Q: What does LDA give for Ru3WTi4 (P4/mmm, No. 123) (remark: doubtful: it includes the strain energy of another functional's geometry)?
A: The formation energy from the elements is -0.57 eV/atom.